Simulation summary

crystal; space group; case; method; remark; result; observed
Hf3MoRu2; P4/mmm; (110) surface, 9.1 Å film; hybrid DFT (HSE06); -; density of states within about 0.2 eV of the Fermi level 0.698 states/eV per atom; -
ScAu2Si; Cmcm; -; hybrid DFT (HSE06); -; density of states within about 0.2 eV of the Fermi level 0.278 states/eV per atom; -
Al₄CoIr₂Ru₅Ti₄; Imm2; middle dopant pair; r2SCAN+SOC; doubtful: it includes the strain energy of another functional's geometry; interaction energy of the pair (negative for attraction) 0.165 eV; -
β-N₄Si₃; -; substitutional Pb on the Si site, doped with 16.7% lead; DFT (r2SCAN); -; "calculated widest gap near the Fermi level 1.980 eV; calculated gap between filled and empty levels 1.980 eV"; undoped N4Si3 (amorphous): band gap = 5.0 eV (stoichiometric)
MgPd₈(110) slab; I4/mmm; thickness t = 11.7 Å; SCAN+rVV10; doubtful: it includes the strain energy of another functional's geometry; surface energy 1.98 J/m2; -
Mn₂S₆Ti; -; neutral vacancy on the Mn sublattice in a sheet, supercell of 27 atoms; DFT (r2SCAN); -; ionization potential 5.90 eV; -
LiO₆Ti₃; R3; -; mBEEF; -; "density of states within about 0.4 eV of the Fermi level 0.361 states/eV per atom; spin polarisation near the Fermi level 48.83 %; largest spin moment on one atom 0.417 μB"; -
GeHfMo; Pnma; -; DFT (r2SCAN); -; "lattice constant a 6.985 Å; lattice constant b 3.529 Å; lattice constant c 8.312 Å; density 11.25 g/cm³; mean distance to the nearest neighbour 2.624 Å; shortest distance between two atoms 2.560 Å"; -
wurtzite ZnSe; P63mc; Mn substituting for Zn, 1 in 18; DFT (r2SCAN); -; "net spin moment of the cell 5 μB; largest spin moment on one atom 4.413 μB"; -
Si2N2O; Cmc21; Au substituting for Si, 1 in 16; DFT (r2SCAN); -; "net spin moment of the cell 1 μB; largest spin moment on one atom 0.259 μB"; -
ordered Ge₁.₇₅Si₀.₂₅C; P3m1; neutral Si antisite on the Ge site (site 5 of 7), 36-atom supercell, referenced to the pure elements; hybrid DFT (HSE06); doubtful: it includes the strain energy of another functional's geometry; formation energy -0.49 eV; -
BiNi₂S; Pmma; -; rev-vdW-DF2; -; density of states within about 0.2 eV of the Fermi level 0.610 states/eV per atom; -
rhombohedral Al₄C₃; R3̄m; substitutional Na on the Al site (1-fold site), doped with 2.78% sodium; DFT (r2SCAN); doubtful: the moment doesn't fit the electron count, so bands are partly filled on this k-mesh; "net spin moment of the cell 1.777 μB; largest spin moment on one atom 0.464 μB"; -
CuNb₅Pt₄(110) slab; P4/mmm; thickness t = 7.9 Å; DFT (r2SCAN); doubtful; density of states within about 0.2 eV of the Fermi level 0.998 states/eV per atom; -
BCuHg₂Se₄; I4̄; substitutional Al on the B site, sublattice concentration 1/5; DFT-LDA; doubtful: it includes the strain energy of another functional's geometry; substitution energy -1.94 eV; -
Cr3Si-type PtTi₃; -; substitutional Zn on the Ti site, sublattice concentration 1/24; DFT (r2SCAN); -; density of states within about 0.4 eV of the Fermi level 1.088 states/eV per atom; -